First-principles data

A neutral Y vacancy (next to 1 Au and 2 Ge) in tetragonal Y8AuGe5 in No. 82 (28-atom supercell, referenced to the pure elements) was studied in HSE06 hybrid DFT (remark: doubtful: it includes the strain energy of another functional's geometry), where its defect formation energy equals 2.68 eV.